At the r2SCAN+D3(BJ) level, C₁₂H₁₂S₄ (P2₁/c, #14) (at 8 GPa) shows a lowest optical phonon at the zone centre (negative if imaginary) of 41.68 cm⁻¹.

According to PET-MAD-S 1.6 (machine-learned potential), Rb2ZnPo2 (Ibam) has a lowest optical phonon at the zone centre (negative if imaginary) of 38.77 cm⁻¹.

At the PET-OMat-S (machine-learned potential) level, Co2Pt6Ni (Fmmm) shows a lowest optical phonon at the zone centre (negative if imaginary) of 89.74 cm⁻¹.

At the MEAM (force field) level, Mn₄Fe₃Ni (I4/mmm, #139) shows a lowest optical phonon at the zone centre (negative if imaginary) of 126.5 cm⁻¹.

According to GFN1-xTB (tight binding), Pb₄ZnTe₅ (C2/m, #12) has a lowest optical phonon at the zone centre (negative if imaginary) of 51.06 cm⁻¹.

According to DFT-LDA, MgIrLi₂ (P4/mmm, #123) has a lowest optical phonon at the zone centre (negative if imaginary) of 176.5 cm⁻¹.

At the MACE-MPA-0 (machine-learned potential) level, Au₂CdSiS₂Se₂ (Fmm2, #42) shows a lowest optical phonon at the zone centre (negative if imaginary) of -27.20 cm⁻¹.

According to PET-OMat-S (machine-learned potential), Mn₄VFeTi₂N₂ (I4/mmm, #139) has a lowest optical phonon at the zone centre (negative if imaginary) of 133.6 cm⁻¹.

At the DFT (PBEsol) level, LaHfBiO₆ (P312, #149) shows a lowest optical phonon at the zone centre (negative if imaginary) of 73.04 cm⁻¹, a mean electronic relative permittivity of 4.893, a long-wavelength refractive index (mean over directions) of 2.212 and a birefringence (extraordinary less ordinary index) of -0.275.

At the rVV10 level, C₁₂H₁₀Cl₂CdN₂O₄ (P1̄, #2) shows a lowest optical phonon at the zone centre (negative if imaginary) of 24.44 cm⁻¹.

At the rVV10 level, CrMnO₂F₂ (Cmmm, #65) shows a lowest optical phonon at the zone centre (negative if imaginary) of 23.15 cm⁻¹.

According to optB88-vdW, Sc4Po3Te (Pm-3m) has a lowest optical phonon at the zone centre (negative if imaginary) of -46.64 cm⁻¹.